{"compound": "4H-silicon carbide", "system": "nearest-neighbor V_C–Ga_Si pair, 4H polytype, charge 0, spin 1/2, on the hexagonal site of Si and the quasi-cubic site of C, about Cs symmetry, nucleus: Si with 4 C at 1.88 to 1.91 Å, 3.05 Å from the atom with the most spin", "method": "PBEsol on HSE06 geometries", "remark": "the isotropic part lacks core polarization", "Si-29 contact hyperfine constant [MHz]": -19.1, "²⁹Si dipolar hyperfine coupling T (A∥ = a_iso + 2T) [MHz]": -2.61}